Simulation summary

Formula  Functional  E − E(P3m1) [meV atom⁻¹]
6H-SiC  PBEsol  -0.23